compound & space group & case & method & remark & result \\
\hline
SrCeO$_{3}$ (strontium cerium oxide) & P3m1 & - & DFT-PBE & - & volume 15.7 Å³ per atom \\
B2 IrAl & - & pressurized to 2.5 GPa & DFT-r2SCAN & - & volume 13.3 Å³ per atom \\
ordered In$_{0.25}$Ga$_{0.5}$Al$_{0.25}$Sb & P1 & P1 configuration, 56% heteroatomic pairs & HSEsol & doubtful: it includes the strain energy of another functional's geometry & energy relative to the Cm order 1.339 meV/atom \\
Sr$_{2}$ZrSnO$_{6}$ (strontium zirconium tin oxide) & P4/mcc & - & MACE-MPA-0 (machine-learned potential) & - & energy of formation -2.88 eV per atom \\
YScAlN$_{3}$ (yttrium scandium aluminum nitride) & P3m1 & (0001) plane strained biaxially by +0.5% & DFT-PBE & - & volume 11.6 Å³ per atom \\
Mo-Ag compound Mo$_{4}$Ag & Fmmm & +3% strain applied along the [010] axis & PET-MAD-S 1.6 (machine-learned potential) & - & volume 16.3 Å³ per atom \\
PbHf3C2Ge2 & Cmm2 & - & DFT-PBEsol & - & density of states within about 0.2 eV of the Fermi level 0.587 states/eV per atom \\
Hf2ZrN2 & R-3m & +2.4% biaxial strain in the (10-10) plane & DFT-PBE & - & volume 14.7 Å³ per atom \\